Simulation summary

compound; symmetry; case; theory; remark; ¹³C hyperfine A-tensor eigenvalue closest to zero [MHz]; intermediate-magnitude principal value of the ¹³C hyperfine tensor [MHz]; principal ¹³C hyperfine coupling constant of largest magnitude [MHz]; core contribution to A_iso(¹³C) [MHz]
diamond (C); -; substitutional lithium (Li_C), charge +1, spin 1, about C3v symmetry, nucleus: C with 3 C at 1.47 to 1.52 Å and 1 Li at 1.73 Å, with the most spin, mean of 3 alike; HSE; may be spin-contaminated; 10.7; 11.5; 105; -36.5
4H-SiC; P63mc; As on Si's site next to Ti on Si's site, 4H polytype, charge 0, spin 1/2, on the hexagonal site of Si and the quasi-cubic site of Si, about Cs symmetry, nucleus: C with 3 Si at 1.89 to 1.91 Å and 1 As at 1.94 Å, 4.96 Å from the atom with the most spin; HSE; -; 8.01; 8.07; 12.8; -1.53